* Sc5AsSe4 (Immm), neutral As-on-Se antisite (site 1 of 2), 30-atom cell, from the pure elements: MACE-MPA-0 (machine-learned potential) formation energy 0.24 eV
* AlFe₈ (I4/mmm), neutral point defect Hᵢ, 27-atom cell, Al-rich: BLYP (remark: doubtful: it includes the strain energy of another functional's geometry) formation energy 0.30 eV
* Pb3S2Te (P-1), neutral Te vacancy, 24-atom cell, from the pure elements: PET-OMat-S (machine-learned potential) formation energy 1.86 eV
* AsGa₆P₄Sb (P3m1), neutral point defect V_P (site 1 of 4), 36-atom cell, from the pure elements: MACE-MPA-0 (machine-learned potential) formation energy 2.51 eV
* As₃In₄N (Amm2), neutral point defect In_As (site 1 of 2), 32-atom cell, from the pure elements: PBEsol formation energy 1.30 eV
* Au₁₀CaCu₂ (P1̄), neutral point defect Cu_Au (10-fold site), 26-atom cell, from the pure elements: r2SCAN+D4 formation energy -0.16 eV
* Ba₃O₉Ta₂Zr (P4/mmm), neutral point defect Zrᵢ, 30-atom cell, from the pure elements: HSE06 (remark: doubtful: it includes the strain energy of another functional's geometry) formation energy 7.26 eV
* Pd₂SrZn (C2/m), neutral point defect Zn_Pd, 36-atom cell, from the pure elements: HSE06 (remark: doubtful: it includes the strain energy of another functional's geometry) formation energy 1.05 eV
* CF₂Ti₂, neutral point defect V_F in a sheet, 45-atom cell, from the pure elements: PET-MAD-S 1.6 (machine-learned potential) formation energy 5.65 eV
* Mo₃N₄Ti₅ (Pmm2), neutral point defect V_N (next to 5 Mo and 1 Ti), 24-atom cell, from the pure elements: r2SCAN+SOC (remark: doubtful: it includes the strain energy of another functional's geometry) formation energy 1.80 eV
* Ga₃LaMg₄ (P4/mmm), neutral point defect V_Ga (9-fold site), 32-atom cell, from the pure elements: r2SCAN+rVV10 (remark: doubtful: it includes the strain energy of another functional's geometry) formation energy 2.03 eV
* Cu₁₃Ni₂ (P1̄), neutral point defect Cᵢ, 30-atom cell, Cu-rich: MS-PBEl (remark: doubtful: it includes the strain energy of another functional's geometry) formation energy 2.57 eV
* AcPtI, neutral Pt vacancy in a sheet, 24-atom cell, from the pure elements: PBEsol formation energy 1.29 eV
* Hf₃S₄Se₂ (P31m), neutral point defect Sᵢ, 27-atom cell, from the pure elements: r2SCAN+D3(BJ) formation energy 1.45 eV
* CNNb₂Zr₂ (P4mm), neutral point defect V_Zr (next to 1 N), 24-atom cell, from the pure elements: r2SCAN+SOC formation energy 2.94 eV
* Ca₂O₆SrTe (R3̄), neutral point defect V_Sr, 40-atom cell, from the pure elements: LDA (remark: doubtful: it includes the strain energy of another functional's geometry) formation energy 9.05 eV